Simulation summary

wurtzite InN (P63mc), (11-20) surface, 3.5 Å film | PBE (remark: doubtful: it includes the strain energy of another functional's geometry) | surface energy 1.15 J/m²
hexagonal GaInS₂ (P6₃mc, #186), two-dimensional crystal, 1L | optB88-vdW (remark: doubtful) | electron affinity 4.48 eV
NiSi2 (Fm-3m), (111) surface, 6.2 Å film | LDA | surface energy 1.32 J/m²
HfNbCN (R3m), Zr substituting for Nb, 1 in 7 | PBE | density of states within about 0.4 eV of the Fermi level 0.296 states/eV per atom
ZrTaSnSe6 (P3m1), neutral Se interstitial, 36-atom cell | rev-vdW-DF2 | density of states within about 0.4 eV of the Fermi level 0.306 states/eV per atom
alpha-MoSi2 (I4/mmm), (001) surface, 15.7 Å film | PBE | density of states within about 0.2 eV of the Fermi level 0.246 states/eV per atom
D03 NiFe₃ | LDA | density of states within about 0.4 eV of the Fermi level 1.169 states/eV per atom | spin polarisation near the Fermi level -48.43 % | largest spin moment on one atom 2.634 μB
monoclinic Ru₂Y₅ (C2/c, #15) | PBEsol | lattice constant a 15.57 Å | lattice constant b 6.277 Å | lattice constant c 7.188 Å | density 6.164 g/cm³ | mean distance to the nearest neighbour 2.754 Å | β of the conventional cell 97.25 °
trigonal InAl₂N₃ (P3̄m1, #164), (101̄0) facet, 5.2-Å-thick slab | HSE06 (remark: doubtful: the k-points may have missed a band edge, or a crossing of bands) | electron affinity 3.71 eV
trigonal Sn₂Ge₃Si₇ (P3m1, #156) | LDA | density of states within about 0.4 eV of the Fermi level 0.128 states/eV per atom
trigonal W₂Ti (P3̄m1, #164), Nb atom occupying a Ti lattice site, 1 out of 9 | PBEsol | substitution energy 0.06 eV
monoclinic SiO₂ (C2, #5), neutral Si monovacancy (site 1 of 3), supercell size: 24 atoms | LDA | net spin moment of the cell 4 μB | largest spin moment on one atom 0.600 μB
trigonal Cu₂SSe (P3m1, #156) | PBE+SOC | density of states within about 0.4 eV of the Fermi level 0.357 states/eV per atom
rhombohedral SnCdF₆ (R3̄, #148), neutral Sn monovacancy, 32-atom simulation cell, +1.2% equibiaxial strain parallel to (0001) | HSE06@PBE | computed gap between filled and empty levels 3.494 eV | largest spin moment on one atom 0.734 μB
monoclinic Al₅P₂As₃ (Cm, #8), (010) facet, 5.9-Å-thick slab | PBE (remark: doubtful: it includes the strain energy of another functional's geometry) | surface energy 0.85 J/m²
monoclinic Ge₂SnN₄ (Pm, #6) | PET-OMAD-S (machine-learned potential) | shear modulus (Hill average) 35.41 GPa | Young's modulus (Hill average) 95.25 GPa | highest zone-centre vibration of the computed cell 861.4 cm⁻¹